{"formula": "amorphous Al2O3 with 7.2 OH per nm²", "case": "I atom (bonded to Ti) of intact adsorbed TiI4, coverage 0.90 per nm²", "xc": "r²SCAN ΔSCF on r²SCAN+rVV10 geometries", "remark": "not checked against measurements; one small patch, and a learned potential made the glass; the surface is metastable, as it has a lower form; partly dissociated, with a bond stretched by over 18%; a bond of the surface opens", "core-level I 3d5/2 binding-energy shift (relative to I bonded to Ti in gaseous titanium tetraiodide) [eV]": -2.80, "initial-state part of the I 3d5/2 shift (relative to I bonded to Ti in gaseous titanium tetraiodide) [eV]": -1.96, "final-state (screening) part of the I 3d5/2 shift (relative to I bonded to Ti in gaseous titanium tetraiodide) [eV]": -0.84}
{"formula": "(2×2) phase of fcc-site O on Ir(111) at 1/4 ML coverage", "case": "I atom (in HISi; bonded to Si, and to Ir of the surface) of reacted SiH2I2 (split into HISi (on Ir and O), OH (with O from the slab, with no bond to the surface) and I (on Ir)), adsorption density 0.98 nm⁻²", "xc": "PBEsol ΔSCF on r²SCAN+rVV10 geometries", "remark": "not checked against measurements; other products may be lower", "I 3d5/2 binding energy plus the adsorbate-free surface's work function minus the 3d5/2 binding energy of I bonded to Si in gaseous SiH2I2 [eV]": -1.48}
{"formula": "Ru(0001) with a quarter monolayer of atomic oxygen adsorbed at hcp hollows in a (2×2) arrangement", "case": "I atom (bonded to Si, and to Ru of the surface) of intact adsorbed SiH2I2, adsorption density 0.99 nm⁻²", "xc": "RPBE ΔSCF on r²SCAN+rVV10 geometries", "remark": "not checked against measurements; at best metastable, as a reacted form is lower", "I 3d5/2 binding energy plus the adsorbate-free surface's work function minus the 3d5/2 binding energy of I bonded to Si in gaseous SiH2I2 [eV]": -2.12}